| Compound | Symmetry | Theory | Remark | Result | measured |
|---|---|---|---|---|---|
| orthoferrite TmFeO3 | - | r²SCAN+U | 4f moments left out | largest site-resolved magnetic moment 3.93 μB; saturation magnetic polarisation Js 0.00 T; E(lowest non-FM order) − E(FM) -202 meV per magnetic atom | saturation magnetisation 0.0141 T (orthoferrite (perovskite), 298 K, weak net moment of canted antiferromagnet) |
| Fe3Ni12Ge | No. 123 | r²SCAN | the magnetic order is undecided | largest site-resolved magnetic moment 3.22 μB; saturation magnetic polarisation Js 1.13 T; abs((N_↑ − N_↓)/(N_↑ + N_↓)) at EF 54 %; E(lowest non-FM order) − E(FM) 3 meV per magnetic atom | - |
| Pb2Mn3O8 | No. 12 | r²SCAN+rVV10 | - | largest site-resolved magnetic moment 2.47 μB; saturation magnetic polarisation Js 0.00 T; E(lowest non-FM order) − E(FM) -5 meV per magnetic atom | - |
| Cr4Sn3(BP3O12)(PO4)5 | Cm | r²SCAN+U | the magnetic order is undecided | largest site-resolved magnetic moment 3.07 μB; saturation magnetic polarisation Js 0.31 T; E(lowest non-FM order) − E(FM) 0.0 meV per magnetic atom | - |
| Zr3Al2 | No. 136 | r²SCAN | the magnetic order is undecided | largest site-resolved magnetic moment 0.09 μB; saturation magnetic polarisation Js 0.03 T; abs((N_↑ − N_↓)/(N_↑ + N_↓)) at EF 8 %; E(lowest non-FM order) − E(FM) 1 meV per magnetic atom | - |
| AlRu2O6 | P42/mnm | r²SCAN | - | largest site-resolved magnetic moment 1.22 μB; saturation magnetic polarisation Js 0.00 T; abs((N_↑ − N_↓)/(N_↑ + N_↓)) at EF 0.00 %; E(lowest non-FM order) − E(FM) -163 meV per magnetic atom | - |
| Sc6Ga2O | No. 164 | r²SCAN+rVV10 | - | largest site-resolved magnetic moment 0.26 μB; saturation magnetic polarisation Js 0.24 T; abs((N_↑ − N_↓)/(N_↑ + N_↓)) at EF 38 %; E(lowest non-FM order) − E(FM) 11 meV per magnetic atom | - |
| NiIr3 | No. 139 | r²SCAN | - | largest site-resolved magnetic moment 0.75 μB; saturation magnetic polarisation Js 0.28 T; abs((N_↑ − N_↓)/(N_↑ + N_↓)) at EF 20 %; E(lowest non-FM order) − E(FM) 18 meV per magnetic atom | - |